Calculated properties

## GeSi6C [P3m1], on the lattice of SnSi6C
r²SCAN results
density of states within about 0.2 eV of the Fermi level: 0.058 states/eV per atom

## tetragonal Ga₄PtAu₃ [P4/mmm]
r²SCAN results
density of states within about 0.2 eV of the Fermi level: 0.280 states/eV per atom

## hexagonal CoZr₆Se₂ [P6̄2m]
r²SCAN results
density of states within about 0.2 eV of the Fermi level: 0.559 states/eV per atom

## trigonal Hf₃C₂O [P3̄m1]
HSE06 results
density of states within about 0.2 eV of the Fermi level: 0.236 states/eV per atom